Simulation summary

compound & symmetry & functional & result \\
\hline
Sb1 Te2 Ti2 & R3̄m, No. 166 & r2SCAN+rVV10 & mean Bader charge (Ti) 1.39 e; mean Bader charge (Sb) -1.28 e; mean Bader charge (Te) -0.75 e \\
In2 O14 P4 Sr1 & C2/c, No. 15 & r²SCAN & mean Bader charge (Sr) 1.73 e; mean Bader charge (In) 2.13 e; mean Bader charge (P) 3.88 e; mean Bader charge (O) -1.54 e \\
Fe1 Ge2 Ti1 & P4/nmm, No. 129 & r²SCAN & mean Bader charge (Ti) 1.34 e; mean Bader charge (Fe) 0.13 e; mean Bader charge (Ge) -0.73 e \\
Nowotny–Juza LiZnP & - & r²SCAN & mean Bader charge (Li) 0.87 e; mean Bader charge (Zn) 0.57 e; mean Bader charge (P) -1.43 e \\
Ga6 La1 Mn1 & P4/mmm, No. 123 & r²SCAN & mean Bader charge (La) 1.42 e; mean Bader charge (Mn) 0.19 e; mean Bader charge (Ga) -0.27 e \\
ordered Ba₀.₅Sr₁.₅In & Pmc2₁, No. 26 & r²SCAN & mean Bader charge (Ba) 1.01 e; mean Bader charge (Sr) 1.20 e; mean Bader charge (In) -2.31 e \\
B2 N1 Rh2 Sr1 & I4/mmm, No. 139 & r²SCAN & mean Bader charge (Sr) 1.45 e; mean Bader charge (Rh) -0.45 e; mean Bader charge (B) 0.82 e; mean Bader charge (N) -2.20 e \\
Be1 Na2 Se2 & Ibam, No. 72 & r²SCAN & mean Bader charge (Na) 0.85 e; mean Bader charge (Be) 1.63 e; mean Bader charge (Se) -1.67 e \\